[r²SCAN+SOC] NaCl-type GaTe: density of states within about 0.2 eV of the Fermi energy = 0.396 states/eV per atom
[GGA-PBEsol] rhombohedral MgRh5 (R32), P = 12 GPa: density of states within about 0.2 eV of the Fermi energy = 1.328 states/eV per atom